{"formula": "tetragonal Hf2NiTi", "sg": "#123", "xc": "r2SCAN+rVV10", "average DOS within approximately ±0.2 eV of the Fermi level [states/eV per atom]": 1.051, "⟨vF⟩ [10⁵ m/s]": 2.749}
{"formula": "tetragonal Au4Pt", "sg": "#87", "case": "neutral native platinum interstitial, 30-atom supercell, Pt-rich conditions", "xc": "PBEsol", "formation energy [eV]": 4.16}
{"formula": "orthorhombic BaCaGe (1 0 0) surface", "sg": "#62", "case": "8.5 Å slab", "xc": "HSE06", "remark": "doubtful: it includes the strain energy of another functional's geometry", "surface energy σ [J/m2]": 0.88}
{"formula": "FrRbMnF5", "sg": "Pmmm", "case": "O substituting for F (5-fold site), 1 in 20", "xc": "r2SCAN", "total magnetization of the cell [μB]": 1, "largest local spin magnetic moment μ_spin [μB]": 3.415}
{"formula": "L21 AlCo2Nb", "case": "substitutional tungsten on the niobium site, substituted fraction x = 1/8", "xc": "SevenNet-0 (machine-learned potential)", "substitution energy E_sub [eV]": 1.08}
{"formula": "tetragonal MoO6Rh2 (0 0 1) surface", "sg": "#136", "case": "13.5 Å slab", "xc": "r2SCAN", "calculated VBM–CBM gap [eV]": 0.00}
{"formula": "orthorhombic MoRh2 (0 0 1) surface", "sg": "#62", "case": "12.3 Å slab", "xc": "HISS", "calculated VBM–CBM gap [eV]": 0.00, "experimental value": "bulk MoRh2 (ε, hexagonal, P63/mmc): band gap = 0 eV (a metal, no gap)"}
{"formula": "rhombohedral CaSSeY", "sg": "#160", "xc": "MACE-MPA-0 (machine-learned potential)", "G_VRH [GPa]": 42.87, "Young's modulus (Voigt–Reuss–Hill average) [GPa]": 105.7, "elastic tensor component C11 [GPa]": 121.2, "elastic tensor component C12 [GPa]": 31.80, "elastic tensor component C13 [GPa]": 46.38, "elastic tensor component C33 [GPa]": 101.6}
{"formula": "monoclinic AlAs4GaSr3", "sg": "#5", "xc": "PET-OMAD-S+D3(BJ) (machine-learned potential)", "formation energy per atom [eV per atom]": -0.93}
{"formula": "La2ZnCrO6", "sg": "R-3", "case": "Al substituting for Zn, 1 in 4", "xc": "HSE06", "remark": "doubtful", "calculated largest Eg near the Fermi energy [eV]": 1.456}
{"formula": "La2NiCuO6", "case": "(11-20) film, about 11 Å thick, with S for the outermost O", "xc": "PBEsol", "electron work function [eV]": 6.56}
{"formula": "triclinic PtS3SeTe", "sg": "#1", "xc": "HSE06+D3(BJ)", "mean atomic volume [Å³/atom]": 21.2}
{"formula": "orthorhombic Al3Co2IrRh3Ti3", "sg": "#44", "xc": "PBEsol", "formation energy per atom [eV per atom]": -0.85}
{"formula": "tetragonal CoMoNi2Si5", "sg": "#119", "xc": "AM05", "average DOS within approximately ±0.4 eV of the Fermi level [states/eV per atom]": 0.456}
{"formula": "strontium peroxide (SrO2)", "case": "(100) slab, ≈10-Å-thick layer", "xc": "rMS-RPBEl", "E_vac − E_CBM [eV]": 1.03}
{"formula": "monoclinic silicon (Si)", "sg": "#12", "case": "(1 1 0)-oriented surface, 10.8 Å film with H-terminated surfaces", "xc": "PBEsol", "VBM depth below vacuum [eV]": 5.29}
{"formula": "cubic uranium trisilicide (USi3)", "sg": "#221", "case": "substitutional strontium on the uranium site, substituted fraction x = 1/8", "xc": "r2SCAN+SOC", "remark": "doubtful: it includes the strain energy of another functional's geometry", "substitution energy E_sub [eV]": 2.87}
{"formula": "monoclinic ordered Sr1.5Ca0.5AuO2Cl", "sg": "#6", "xc": "PBEsol", "formation energy per atom [eV per atom]": -2.15}
{"formula": "ruthenium diboride (RuB2)", "case": "(110) slab, ≈7 Å thick, B → C substitution at the outermost B sites", "xc": "HSE06", "electron work function [eV]": 5.58}
{"formula": "NiCu", "sg": "R-3m", "case": "(10-11) surface, 4.3 Å film", "xc": "HSE06", "remark": "doubtful", "electron work function [eV]": 4.27}
{"formula": "orthorhombic zinc metasilicate (ZnSiO3)", "sg": "#62", "case": "(1 0 0)-oriented surface, 9.8 Å slab", "xc": "PBEsol", "VBM depth below vacuum [eV]": 6.45}
{"formula": "triclinic AuF5Mg", "sg": "#2", "case": "neutral gold vacancy, vs. pure elements, 28 atoms/cell", "xc": "HSE06", "remark": "doubtful: it includes the strain energy of another functional's geometry", "formation energy [eV]": 7.06}
{"formula": "tetragonal ordered LaPd2As1.5P0.5", "sg": "#115", "xc": "r2SCAN+D3(BJ)-ATM", "average DOS within approximately ±0.4 eV of the Fermi level [states/eV per atom]": 0.351}
{"formula": "rhombohedral BrH3O", "sg": "#160", "case": "freestanding sheet, 3L", "xc": "HSE06+D3", "energy of cleavage [J/m2]": 0.19}